Computed values

Formula  Symmetry  System  Method  Remark  Surface energy [J/m2]  lab value
monoclinic gallium oxide (100)  -  5.9 Å film  MACE-MPA-0 (machine-learned potential)  -  0.39  -
Au  Fm-3m  (001) surface, 10.4 Å film  DFT (PBEsol)  -  1.18  Au (fcc, Fm-3m): mean surface energy 1.4 J/m² (solid surface tension)
β-zinc diphosphide (001)  P21/c  11.2 Å film  DFT (PBE)  -  0.67  -
CoNiCu2 (100)  I-4m2  5.3 Å film  SevenNet-0 (machine-learned potential)  -  1.68  -
titanium monosilicide (TiSi)  Cmmm  (100) facet, 10.9 Å film  DFT (PBEsol)  -  1.73  -
SrInAl2Sb  P3m1  (11-20) surface, 4.5 Å film  MACE-MPA-0 (machine-learned potential)  -  0.46  -
beta-copper(I) chloride (11-20)  -  5.6 Å film  DFT-LDA  -  0.14  -
GeSiCSn  R3m  (11-20) surface, 5.6 Å film  DFT (PBEsol)  -  1.24  -
CoNi2Si6  I4/mmm  (100) surface, 7.6 Å film  DFT (PBE)  doubtful: it includes the strain energy of another functional's geometry  1.40  -
aluminum tantalate (AlTaO4)  C2/m  (110) facet, 10.9 Å film  PET-OMat-S (machine-learned potential)  -  0.87  -
beta-AuSe  C2/m  (010) surface, 3.8 Å film  r2SCAN meta-GGA  doubtful: it includes the strain energy of another functional's geometry  0.64  -
In3GaP4 (11-20)  R3m  6.1 Å film  PET-OMat-S (machine-learned potential)  -  0.62  -
Cd2SeTe (11-20)  P3m1  9.1 Å film  DFT (PBE)  -  0.17  -
Ni2PAs (11-20)  P-6m2  3.5 Å film  PET-OMat-S (machine-learned potential)  -  0.60  -
thortveitite-type cadmium pyrovanadate (110)  -  16.3 Å film  PET-OMat-S (machine-learned potential)  -  0.36  -
Ti2CuAl (110)  Pmmm  4.6 Å film  EAM (force field)  -  1.23  -
zirconia (ZrO2)  P42/nmc  (101) facet, 11.8 Å film  rigid-ion Morse (force field)  doubtful: this method may have relaxed the cell to another structure than the given one  1.58  ZrO2 (tetragonal, P42/nmc): mean surface energy 0.9 J/m² (powder, nanostructure, surface enthalpy, nanocrystalline, area from XRD crystallite size, oxide melt solution calorimetry)
β-silicon nitride (0001)  P63/m  7.3 Å film  SCAN  doubtful: it includes the strain energy of another functional's geometry  3.06  Si3N4 (phase not stated): mean surface energy 1.8 J/m² (clean powder surface)
CaZnF4 (001)  I41/a  11.0 Å film  DFT (PBEsol)  -  0.48  -
RuNiCu3 (110)  I4mm  3.6 Å film  MACE-MPA-0 (machine-learned potential)  -  1.67  -
MgIn  P4/mmm  (110) surface, 18.3 Å film  WC  doubtful: it includes the strain energy of another functional's geometry  0.66  -
Mn2FeNi (110)  P4/mmm  4.0 Å film  MEAM (force field)  -  1.48  -
zinc metasilicate (ZnSiO3)  C2/m  (001) facet, 11.0 Å film  DFT (PBE)  doubtful: it includes the strain energy of another functional's geometry  0.64  -
β-brass (CuZn)  Pm-3m  (110) facet, 6.3 Å film  DFT (PBE)  -  1.07  -